{"compound": "CaTe₂", "space_group": "Pa-3", "method": "r²SCAN", "electron effective mass m* [mₑ]": 1.18}
{"compound": "ordered Ta₀.₇₅Nb₀.₂₅N", "space_group": "C2", "method": "AM05", "remark": "doubtful", "electron effective mass m* [mₑ]": 0.44}
{"compound": "Bi₂YSbS₆", "space_group": "Cm", "method": "PBE+rVV10L", "electron effective mass m* [mₑ]": 0.32}
{"compound": "VAgK₂S₄", "space_group": "Fddd", "method": "MS2", "electron effective mass m* [mₑ]": 5.96}
{"compound": "ordered In₀.₂₅Ga₀.₇₅Se", "space_group": "P2₁/m", "method": "r2SCAN+D3(BJ)", "electron effective mass m* [mₑ]": 0.14}
{"compound": "B₆P₄SbAs", "space_group": "C222", "method": "PBEsol", "electron effective mass m* [mₑ]": 0.34}
{"compound": "ZrHfPbBaO₆", "space_group": "Pmmm", "method": "mBJ", "remark": "doubtful", "electron effective mass m* [mₑ]": 0.74}
{"compound": "CdLi₂Cl₄", "space_group": "Fd-3m", "method": "SCAN", "electron effective mass m* [mₑ]": 0.43}